DFT-r2SCAN run on Zn2SnO4 (P4122) with Mo replacing 12.5% of the Sn atoms, i.e. 1.5×10²¹ Mo atoms per cm³, neutral dopants arranged periodically, fixed undoped r2SCAN cell, without spin-orbit interaction (remark: not checked against measurements) finished: band center of the minority-spin Mo d impurity band in the conduction band relative to E_VBM = 4.00 eV, minority-spin Mo d conduction-band level bottom above the VBM = 3.45 eV, upper edge of the minority-spin Mo d resonance in the conduction band relative to the VBM = 4.61 eV, degree of filling of the minority-spin molybdenum d impurity level lying in the conduction band = 0.0 %, Mo weight of the minority-spin Mo d level in the CB = 68 %